DFT results

Q: What does SCAN give for SrBi2HfS4O2 (P1)?
A: The calculated band gap is 1.95 eV.

Q: What does HSE06 give for the (001) surface of TiWO3 (C2/m) (13.3 Å film)?
A: The calculated band gap is 0.00 eV.

Task: estimate the HSE06 result for Pt3AgCu8 (C2/m).
Answer: calculated band gap 0.00 eV

Q: What does PBEsol give for a film, in (101) orientation, of CaCu4Zn4 (about 11 Å thick (on the ordered crystal's own axes), with Li for the outermost Cu)?
A: The calculated band gap is 0.00 eV.

Q: What does HSE06 give for ordered Mg0.2Cd0.6Zn0.2Te (R3m)?
A: The calculated band gap is 1.72 eV.

Task: estimate the HSE03 result for SrMgZn (P4/nmm).
Answer: calculated band gap 0.00 eV

Q: What does HSE06 give for the (11-20) surface of Cd2HgO3 (R-3m) (3.4 Å film)?
A: The calculated band gap is 2.56 eV.

Q: What does PBEsol+DMFT give for VWC2 (Imm2)?
A: The calculated band gap is 0.00 eV.